DFT results

[r2SCAN molecular dynamics] rearranged form of amorphous Si3N4 with NH2 and NH, one impact of a neutral 15 eV Ar atom, incident along the normal, aimed at a point 0.1 Å from the middle of the widest gap between the top atoms, on a line that passes 1.87 Å from H 2.1 Å below the top and 0.54 Å from N 3.1 Å below the top, slab at 0 K (remark: the total energy wasn't well conserved; one trajectory, not a mean; a learned potential made the glass): kinetic energy of the atoms that stay (at the run's end, after 406 fs) = 2.15 eV, gain in potential energy (at the run's end, after 406 fs) = 2.36 eV, energy carried off by the damping that stands for the surrounding solid (at the run's end, after 406 fs) = 8.20 eV
[r2SCAN molecular dynamics] bare W(110), one impact of a neutral 35 eV Ar atom, incident along the normal, aimed at a point 0.1 Å from the highest W atom, on a line that passes 0.10 Å from W at the top and 1.48 Å from W 2.1 Å below the top, slab at 0 K (remark: one trajectory, not a mean): kinetic energy of the atoms that stay (at the run's end, after 339 fs) = 6.52 eV, gain in potential energy (at the run's end, after 339 fs) = 7.15 eV, energy carried off by the damping that stands for the surrounding solid (at the run's end, after 339 fs) = 4.55 eV